At the LAK on r2SCAN geometries level, an O atom (bonded to 1 In and 3 Zn at 1.90 to 2.07 Å) in a-InGaZnO (In:Ga:Zn = 1:1:2) (quenched sample no. 4, free of defects) (remark: such values missed their lab check; a learned potential made the glass) shows an electric quadrupole coupling constant C_Q of the O-17 nucleus of -3.22 MHz.

At the LAK on r2SCAN geometries level, an O atom (neighbours Ga at 1.96 Å (which has 5 O), Ga at 1.97 Å (5 O), Ga at 2.01 Å (6 O); 2.62 Å from the defect) at interstitial H (charge -1; as H on metal; nearest metals Ga at 1.5 Å, Ga at 3.0 Å, Ga at 3.1 Å, Ga at 3.1 Å and Ga at 3.2 Å) in Ga2O3 in the amorphous phase (remark: such values missed their lab check; a learned potential made the glass; usually not the lowest form at this charge) shows an electric quadrupole coupling constant C_Q of the O-17 nucleus of 4.57 MHz and an electric field gradient asymmetry parameter of 0.34.

At the r2SCAN with semicore states level, an O atom (bonded to 3 In and 1 Zn at 1.87 to 2.59 Å) in a-InGaZnO (In:Ga:Zn = 3:1:2) (quenched sample no. 1, free of defects) (remark: such values missed their lab check; a learned potential made the glass) shows an electric quadrupole coupling constant C_Q of the O-17 nucleus of 4.07 MHz.

At the LAK on r2SCAN geometries level, an O atom (of a hydroxyl; neighbours Zn at 2.06 Å (which has 5 O), In at 2.17 Å (6 O), In at 2.39 Å (5 O); H at 1.015 Å; 1.01 Å from the defect) at interstitial H (charge -1; as a hydroxyl; nearest metals Zn at 2.4 Å, In at 2.6 Å, In at 2.7 Å, In at 2.7 Å and In at 2.8 Å) in amorphous In-Ga-Zn oxide (In:Ga:Zn = 5:1:3) (remark: such values missed their lab check; a learned potential made the glass; it may ionize in a larger cell; metals trap two of the electrons, and in HSE06 such forms are almost never as stable as charge +1) shows an electric quadrupole coupling constant C_Q of the O-17 nucleus of -3.48 MHz and an electric field gradient asymmetry parameter of 0.46.

According to DFT (r2SCAN), an O atom (bonded to 1 In, 1 Ga and 1 Zn; 3.32 Å from the defect) at an O vacancy holding one H (charge +1; as H on metal; the missing O was bonded to 2 In, 1 Ga and 1 Zn; nearest metals Ga at 1.8 Å, Zn at 2.2 Å, In at 2.6 Å, In at 2.8 Å and Ga at 3.3 Å) in amorphous InGaZnO4 (cooled at 270 K/ps) (remark: such values missed their lab check; a learned potential made the glass) has an electric quadrupole coupling constant C_Q of the O-17 nucleus of 4.57 MHz and an electric field gradient asymmetry parameter of 0.39.

At the HSE06 on r2SCAN geometries level, an O atom (bonded to 3 In and 1 Ga; to 2 In and 1 Ga without the defect; 2.56 Å from the defect) at an O vacancy (charge +2; the missing O was bonded to 1 In and 2 Ga; nearest metals In at 2.0 Å, Ga at 2.6 Å, Ga at 2.7 Å, Zn at 3.1 Å and Zn at 3.3 Å) in a-InGaZnO (In:Ga:Zn = 2:1:1) (remark: such values missed their lab check; a learned potential made the glass) shows an electric quadrupole coupling constant C_Q of the O-17 nucleus of 2.88 MHz.

At the HSE06 on r2SCAN geometries level, an O atom (bonded to 3 In and 1 Ga; 2.53 Å from the defect) at interstitial H (charge -1; as a hydroxyl; nearest metals Ga at 2.5 Å, In at 2.6 Å, In at 2.7 Å, Ga at 2.8 Å and In at 3.1 Å) in amorphous In-Ga-Zn oxide (In:Ga:Zn = 4:1:1) (remark: such values missed their lab check; a learned potential made the glass; metals trap two of the electrons, and in HSE06 such forms are almost never as stable as charge +1; includes a lasting rearrangement of the glass) shows an electric quadrupole coupling constant C_Q of the O-17 nucleus of 3.21 MHz.

According to LAK on r2SCAN geometries, an O atom (bonded to 1 Ga and 3 Zn; 3.63 Å from the defect) at interstitial H (charge +1; as a hydroxyl; nearest metals Zn at 2.5 Å, Zn at 2.5 Å, Zn at 2.6 Å, Zn at 2.7 Å and Ga at 3.2 Å) in amorphous In-Ga-Zn oxide (In:Ga:Zn = 1:1:4) (remark: such values missed their lab check; a learned potential made the glass) has an electric quadrupole coupling constant C_Q of the O-17 nucleus of 1.90 MHz.

According to DFT (r2SCAN), an O atom (bonded to 1 In and 2 Ga at 1.86 to 2.18 Å) in amorphous In-Ga-Zn oxide (In:Ga:Zn = 4:2:3) (defect-free, quenched sample 3) (remark: such values missed their lab check; a learned potential made the glass) has an electric quadrupole coupling constant C_Q of the O-17 nucleus of 4.91 MHz and an electric field gradient asymmetry parameter of 0.46.

At the LAK on r2SCAN geometries level, an O atom (bonded to 1 Ga and 2 Zn; to 4 Zn without the defect; 2.62 Å from the defect) at an O vacancy holding one H (charge +1; as H on metal; the missing O was bonded to 2 Ga and 1 Zn; nearest metals Ga at 1.7 Å, Zn at 1.8 Å, Ga at 3.0 Å, Zn at 3.5 Å and Zn at 3.5 Å) in amorphous gallium-zinc oxide (1:5 Ga:Zn) (remark: such values missed their lab check; a learned potential made the glass; includes a lasting rearrangement of the glass) shows an electric quadrupole coupling constant C_Q of the O-17 nucleus of 4.23 MHz.

According to HSE06 on r2SCAN geometries, an O atom (bonded to 2 Ga and 2 Zn at 1.86 to 2.13 Å) in a-InGaZnO (In:Ga:Zn = 1:3:2) (quenched sample no. 5, free of defects) (remark: such values missed their lab check; a learned potential made the glass) has an electric quadrupole coupling constant C_Q of the O-17 nucleus of -2.53 MHz.

According to LAK on r2SCAN geometries, an O atom (bonded to 2 In and 2 Ga; 3.21 Å from the defect) at an O vacancy (charge 0; the missing O was bonded to 3 In and 1 Ga; nearest metals Ga at 1.8 Å, In at 1.8 Å, In at 2.2 Å, In at 2.5 Å and Ga at 3.3 Å) in amorphous indium-gallium oxide (1:1 In:Ga) (remark: such values missed their lab check; a learned potential made the glass) has an electric quadrupole coupling constant C_Q of the O-17 nucleus of -1.95 MHz.